Computed values

ωB97X-D3(BJ) predicts that the gas-phase ligand exchange VCl4 + SiH2I2 → VCl3I + SiH2ClI has a d(V-Cl) for the reacting bond of reactant 1 of 2.12 angstrom, a Mayer bond order of the first reactant's reacting vanadium–chlorine bond of 1.20, a q(V) (Hirshfeld, reactant 1) of 0.34 e, a d(Si–I) of the reacting bond in the second reactant of 2.41 angstrom, a MBO(Si–I) for the reacting bond in the second reactant of 1.18 and a Hirshfeld charge on Si in the second reactant of 0.24 e.